Simulation summary

HSE06 run on Zr2O (No. 162), neutral interstitial hydrogen, 27-site supercell finished: density of states within about 0.4 eV of the Fermi energy = 0.259 states/eV per atom
PBEsol run on La2Ag3CuAl4 (C222), Ba substituting for La, 1 in 6 finished: density of states within about 0.4 eV of the Fermi energy = 0.620 states/eV per atom
r2SCAN run on NbRu2Cu (No. 123), neutral ruthenium-on-copper antisite defect, 32-site supercell finished: density of states within about 0.4 eV of the Fermi energy = 0.829 states/eV per atom
r2SCAN+D3(BJ)-ATM run on AuIn2 (Fm-3m), As substituting for Au, 1 in 8 finished: density of states within about 0.4 eV of the Fermi energy = 0.319 states/eV per atom
PBEsol run on Sr3Fe2GaO9 (P-3m1), V substituting for Fe, 1 in 6 finished: density of states within about 0.4 eV of the Fermi energy = 0.249 states/eV per atom, spin polarisation in the vicinity of the Fermi level = -32.45 %, M_tot per cell = 15.48 Bohr magnetons, largest single-site spin moment (m_max) = 2.475 Bohr magnetons
N12 run on W2SeTe3, neutral tungsten vacancy defect (next to 2 Se, 4 Te and 2 W) in a sheet, 36-site supercell finished: density of states within about 0.4 eV of the Fermi energy = 0.291 states/eV per atom
r2SCAN+rVV10 run on Co8N (No. 225), substitutional phosphorus impurity at the nitrogen site, 1 out of 4 finished: density of states within about 0.4 eV of the Fermi energy = 0.871 states/eV per atom, spin polarisation in the vicinity of the Fermi level = -67.31 %, M_tot per cell = 54.23 Bohr magnetons, largest single-site spin moment (m_max) = 2.108 Bohr magnetons
v2-sregTM run on Al8C3N4 (R-3m), Mg substituting for Al (next to 3 C), 1 in 24 finished: density of states within about 0.4 eV of the Fermi energy = 0.130 states/eV per atom